DFT results

Calculations on Ca2Br3I [P-6m2] with LDA yield a density of 3.204 g/cm³, a mean distance to the nearest neighbour of 2.779 Å, a lattice constant a of 4.869 Å, a lattice constant c of 11.28 Å and a mean distance from the Ca site to its 5 nearest neighbours of 2.814 Å.
Calculations on AlInSb2 [P3m1] with PBEsol yield a density of 5.512 g/cm³, a mean distance to the nearest neighbour of 2.741 Å, a lattice constant a of 4.280 Å, a lattice constant c of 21.95 Å and a mean distance from the Sb site to its first shell of neighbours of 2.813 Å.
With PBE+D3(BJ), we obtain for SnCuO$_2$ [P4mm] a density of 5.829 g/cm³, a mean distance to the nearest neighbour of 2.032 Å, a lattice constant a of 3.847 Å, a lattice constant c of 4.124 Å and a mean distance from the Cu site to its 4 nearest neighbours of 1.955 Å.
Calculations on AlScB$_2$N$_4$ [R3m] with PBEsol yield a density of 3.491 g/cm³, a mean distance to the nearest neighbour of 1.682 Å, a lattice constant a of 2.891 Å, a lattice constant c of 29.48 Å and a mean distance from the Sc site to its 4 nearest neighbours of 1.996 Å.